DFT results

Task: estimate the r2SCAN+rVV10 result for a neutral S atom on Ge's site in H-terminated Ge(001)-(2×1) (cell cross-section 1.28 nm² parallel to the surface) (remark: this method missed its lab check; includes a rearrangement of the surface).
Answer: segregation energy from the ninth atomic layer to the top atomic layer (negative if favourable) -1.12 eV, segregation energy from the ninth atomic layer to the third atomic layer (between the dimer rows) (negative if favourable) -0.19 eV and segregation energy from the ninth atomic layer to the third atomic layer (under a dimer row) (negative if favourable) -0.75 eV